Formula  Symmetry  Theory  net magnetization [T]
Cs2KPbF8  P2/m  r2SCAN meta-GGA  0.045